* MgZnPI (space group #156), +1.6% equibiaxial strain in (0001): AM05 strain energy per atom 4.557 meV atom⁻¹, average of the two in-plane principal stresses (tension taken as positive) 1.466 GPa
* CrMnO4 (space group #65), +2.4% uniaxial strain parallel to [001]: MACE-MPA-0 (machine-learned potential) strain energy per atom 6.033 meV atom⁻¹, σ_uniaxial (tensile > 0) 8.118 GPa
* SnSb2S2Te2, ultrathin sheet, biaxially strained in plane by -1%: revPBE strain energy per atom 0.861 meV atom⁻¹, mean normal membrane stress (tension positive) -0.557 N/m
* FeCoO4, ultrathin sheet, biaxially strained in plane by +3%: MACE-MPA-0 (machine-learned potential) strain energy per atom 14.21 meV atom⁻¹, mean normal membrane stress (tension positive) 3.009 N/m